vanadium tetrachloride (No. 13) | r2SCAN+U+rVV10 | formation energy -1.23 eV per atom